According to optB86b-vdW on r2SCAN geometries, In in solid solution in MoSi2 in No. 139 (chemical-potential range limited by precipitation of the pure elements or by vacancies forming spontaneously, without other compounds as competing phases) (remark: the same calculation in r2SCAN missed its lab check; may not be converged with the cell's size; this route is in doubt) has an equilibrium Ea for Si-vacancy-assisted diffusion from the ground-state site, Mo-rich of 2.13 eV and an activation energy for Si-vacancy-mediated diffusion at equilibrium under Si-rich conditions, referenced to the most stable site of 2.82 eV.